DFT results

1. CdCoSe2 (Cm): HSE06 magnetic moment 0.00 μB/atom
2. rhenium hexachloride (R-3), -3% strain along [0001], no Poisson relaxation: r²SCAN+rVV10 magnetic moment 0.14 μB/atom